We ran DFT-PBEsol on a substitutional Sn impurity at the In site (site 2 of 2) in In2GaAs3 (R3, rhombohedral) (site fraction 1/8) and found that its substitutional energy is 0.78 eV.

We ran PET-OMat-S (machine-learned potential) on Sn substituting for Ta in TaCr2 (Fd-3m) (1 in 8) and found that its substitutional energy is 0.84 eV.

When a substitutional Sr impurity at the Nb site in alpha-NbPd3 (site fraction 1/9) is calculated with optB88-vdW (remark: doubtful: it includes the strain energy of another functional's geometry), the substitutional energy is 0.38 eV.

When a substitutional Sb impurity at the Se site in P2Se (P21/m, monoclinic) (site fraction 1/8) is calculated with r2SCAN+rVV10, the substitutional energy is 0.84 eV.

We ran DFT-HSE06 on Cu substituting for Zn in Mg5ZnGa2 (P63/mmc) (1 in 6) (remark: doubtful) and found that its substitutional energy is -0.34 eV.

When Ga substituting for B in Sr3B2O6 (R-3c) (1 in 8) is calculated with PET-OMat-S (machine-learned potential), the substitutional energy is 3.26 eV.

We ran DFT-PBEsol on a substitutional Pd impurity at the Cu site in CoAuCuSn3 (P-3m1, trigonal) (site fraction 1/6) and found that its substitutional energy is -0.90 eV.

We ran DFT-r2SCAN on a substitutional Te impurity at the Br site in LiBr (P42/mnm, tetragonal) (site fraction 1/16) and found that its substitutional energy is 3.21 eV.